Computed values

Within r2SCAN, In7ZnAg4 (space group P-3m1) is found to have a nearest neighbours (Zn–In) of 2.88 Å and a nearest neighbours (Ag–In) of 2.92 Å.
Within r²SCAN+rVV10, UMnRbSe3 (space group Cmcm) is found to have a band centre from the Fermi level (filled shells, U 5f) of -0.77 eV, an electrons per atom (filled shells, Se 4p) of 4.7 and a band centre from the Fermi level (filled shells, Se 4p) of -3.57 eV.
Ta6MoPt (space group I4/mmm) was studied in r2SCAN, where its field gradient Vzz (Mo) equals -17.3 ×10²¹ V/m², its field gradient's asymmetry (Mo) equals 0.00, its quadrupole coupling size (Mo) equals 9.19 MHz and its highest NQR line (Mo) equals 2.76 MHz.
Within r²SCAN+rVV10, MgY2P (space group R-3m) is found to have a wavelength (dip in reflectance) of 710 nm and a reflectance (dip in reflectance) of 25 %.
Within r2SCAN, Ho2CaS4 (space group Pnma) is found to have a hole mass (along c) of 0.37 m_e, a hole mass (along a) of 1.6 m_e and a hole mass (along b) of 2.8 m_e.
InNi6Ti (space group P4/mmm) was studied in r2SCAN, where its bulk modulus equals 192 GPa.
Within r²SCAN+rVV10, GaTl5I6 (space group C2/m) is found to have a theoretical least direct gap of 2.08 eV and a theoretical band gap with spin-orbit coupling of 1.79 eV.
CoMnVTi (space group P4mm) was studied in r2SCAN, where its unscreened plasma energy of free electrons equals 3.67 eV, its least unscreened plasma energy over polarisations equals 3.60 eV, its lowest plasmon equals 10.60 eV, its sunlight absorbed by an opaque piece equals 42 %, its daylight through a 10 nm film equals 10 % and its width of hyperbolic range equals 0.00 eV.
Within r2SCAN, HfRu2Ge (space group Fm-3m) is found to have an absorption of a small sphere in water (400 to 700 nm) of 6.5 μm²/μm³ and an absorption of a small sphere in water (700 to 1350 nm) of 1.4 μm²/μm³.
SnMnLaSrO6 (space group P1) was studied in r²SCAN+U, where its mean Bader basin volume (Sr) equals 15.7 Å³, its mean Bader basin volume (La) equals 17.9 Å³, its mean Bader basin volume (Mn) equals 7.8 Å³, its mean Bader basin volume (Sn) equals 9.6 Å³ and its mean Bader basin volume (O) equals 12.9 Å³.
Within r2SCAN, Ga8Pd2Co3 (space group Cmmm) is found to have a volume of 14.8 Å³ per atom.
Sn4GaNi3La2 (space group P-4m2) was studied in r2SCAN, where its unscreened plasma energy of free electrons equals 4.11 eV, its least unscreened plasma energy over polarisations equals 2.63 eV, its lowest plasmon equals 13.85 eV, its sunlight absorbed by an opaque piece equals 46 %, its daylight through a 10 nm film equals 29 % and its width of hyperbolic range equals 0.00 eV.